InPO3 [R3m] was studied in rev-vdW-DF2, where its lowest q = 0 optical phonon frequency ν_opt (minus sign if imaginary) equals 64.51 cm⁻¹.
Within MACE-MPA-0+D3(BJ) (machine-learned potential), BaPbHf2O6 [Pmm2] is found to have a lowest q = 0 optical phonon frequency ν_opt (minus sign if imaginary) of 28.36 cm⁻¹.